Computed values

| compound | symmetry | system | theory | DOS near E_F (about ±0.4 eV) [states/eV per atom] |
|---|---|---|---|---|
| Ta5Cr | Cmmm, No. 65 | neutral V_{Ta} (site 3 of 3), 24-atom host supercell | PBEsol | 1.181 |
| V3PdN | R-3m, No. 166 | - | HSE06 | 0.632 |
| Sn5Ge7 | Cm, No. 8 | - | SCAN+rVV10 | 0.087 |
| CaPd2GeSi | P4/nmm, No. 129 | neutral V_{Ca}, 30-atom host supercell | HSE06 | 0.393 |
| Ni4AuS8 | F-43m, No. 216 | In_{Au}, 1 out of 4 | r²SCAN+rVV10 | 0.547 |
| HfZr2TiN4 | P4mm, No. 99 | - | r²SCAN+D3(BJ)+SOC | 0.367 |
| Ti2InN | P63/mmc, No. 194 | Ba_{Ti}, 1 out of 16 | HSE06 | 0.392 |
| TiVAl2 | P4/mmm, No. 123 | - | r²SCAN+D3(BJ)-ATM | 0.690 |